Formula	Symmetry	Case	experimental value	Method	Result
triclinic GaGeCO₆	P1̄	-	-	r2SCAN+rVV10	ρ 3.99 g/cm^3; E_compound − E_competing phases 51 meV per atom; cohesive energy of the solid 5.19 eV/atom
rhombohedral Ca₃Ru	R3̄c	-	-	r²SCAN	ρ 2.79 g/cm^3; cohesive energy of the solid 2.92 eV/atom; electronic density of states at the Fermi level N(EF) 0.628 per eV per atom
orthorhombic Al₂HfS₅	Cmc2₁	-	-	r2SCAN+rVV10	ρ 3.71 g/cm^3; E_compound − E_competing phases 55 meV per atom; cohesive energy of the solid 5.10 eV/atom
Ca2RuO5	P212121	-	-	r²SCAN	ρ 4.35 g/cm^3; E_compound − E_competing phases 46 meV per atom; cohesive energy of the solid 5.25 eV/atom
triclinic Cu₂TiO₃(SeO₃)	P1̄	-	-	r2SCAN+rVV10	ρ 4.71 g/cm^3; E_compound − E_competing phases 84 meV per atom; cohesive energy of the solid 4.80 eV/atom
RuWO4	P-421m	-	-	r²SCAN	ρ 8.92 g/cm^3; E_compound − E_competing phases 71 meV per atom; cohesive energy of the solid 6.04 eV/atom
trigonal Rh₂SbTe₆	P3̄1c	nonmagnetic calculation	-	r2SCAN+rVV10	ρ 7.68 g/cm^3; cohesive energy of the solid 3.62 eV/atom; electronic density of states at the Fermi level N(EF) 0.327 per eV per atom
monoclinic La₂FeS₄	C2/m	-	La2FeS4 (monoclinic superstructure): density = 4.98 g/cm³ (X-ray density, X-ray diffraction)	r2SCAN+rVV10	ρ 4.70 g/cm^3; E_compound − E_competing phases 68 meV per atom; cohesive energy of the solid 5.57 eV/atom
monoclinic Cu₂CoSe₃	C2/m	-	-	r2SCAN+rVV10	ρ 6.41 g/cm^3; E_compound − E_competing phases 148 meV per atom; cohesive energy of the solid 3.70 eV/atom; electronic density of states at the Fermi level N(EF) 0.51 per eV per atom
ScNi2Si3	I4/mmm	-	-	r²SCAN	ρ 4.87 g/cm^3; E_compound − E_competing phases 12 meV per atom; cohesive energy of the solid 5.23 eV/atom; electronic density of states at the Fermi level N(EF) 0.37 per eV per atom
alpha-NaCoO₂	-	-	-	r²SCAN	ρ 5.10 g/cm^3; E_compound − E_competing phases -52 meV per atom; cohesive energy of the solid 4.46 eV/atom
orthorhombic CoWN₂	Cmcm	-	-	r²SCAN	ρ 11.48 g/cm^3; E_compound − E_competing phases 117 meV per atom; cohesive energy of the solid 5.80 eV/atom
Cm2Zr2O7	Fd-3m	-	-	r²SCAN	ρ 8.61 g/cm^3; E_compound − E_competing phases -5 meV per atom; cohesive energy of the solid 7.19 eV/atom
BaMn2N2	Pnma	-	-	r²SCAN	ρ 5.97 g/cm^3; E_compound − E_competing phases -2 meV per atom; cohesive energy of the solid 4.29 eV/atom
La2Zn3P4	P-3m1	-	-	r2SCAN+rVV10	ρ 5.05 g/cm^3; E_compound − E_competing phases 51 meV per atom; cohesive energy of the solid 4.02 eV/atom
monoclinic Bi₃SbTe₆	P2₁/m	-	-	r2SCAN+rVV10	ρ 7.07 g/cm^3; E_compound − E_competing phases 43 meV per atom; cohesive energy of the solid 2.74 eV/atom
orthorhombic CaNi₂P₄	Fddd	-	-	r²SCAN	ρ 4.14 g/cm^3; E_compound − E_competing phases 25 meV per atom; cohesive energy of the solid 4.26 eV/atom; electronic density of states at the Fermi level N(EF) 0.34 per eV per atom
orthorhombic ZnAl₂SiO₆	Cmce	-	-	r²SCAN	ρ 4.28 g/cm^3; E_compound − E_competing phases 32 meV per atom; cohesive energy of the solid 5.94 eV/atom
rhombohedral W₂S₅	R3̄m	-	-	r2SCAN+rVV10	ρ 6.71 g/cm^3; E_compound − E_competing phases 289 meV per atom; cohesive energy of the solid 5.09 eV/atom; electronic density of states at the Fermi level N(EF) 0.39 per eV per atom
monoclinic Ni₃GeS₅	P2₁/m	-	-	r2SCAN+rVV10	ρ 4.39 g/cm^3; E_compound − E_competing phases 55 meV per atom; cohesive energy of the solid 4.22 eV/atom; electronic density of states at the Fermi level N(EF) 0.17 per eV per atom
hexagonal MoSbS₄	P6₃/mmc	-	-	r2SCAN+rVV10	ρ 4.65 g/cm^3; E_compound − E_competing phases 212 meV per atom; cohesive energy of the solid 3.93 eV/atom; electronic density of states at the Fermi level N(EF) 0.20 per eV per atom
triclinic Tl₂InTaS₅	P1̄	-	-	r²SCAN	ρ 5.88 g/cm^3; E_compound − E_competing phases 52 meV per atom; cohesive energy of the solid 4.05 eV/atom
orthorhombic Ga₂HfTaN₅	Pna2₁	-	-	r²SCAN	ρ 9.10 g/cm^3; E_compound − E_competing phases 155 meV per atom; cohesive energy of the solid 5.88 eV/atom
monoclinic Mn₅O₈	C2/m	-	density = 4.85 g/cm³ (monoclinic, 293 K)	r2SCAN+U	ρ 4.89 g/cm^3; E_compound − E_competing phases 0 meV per atom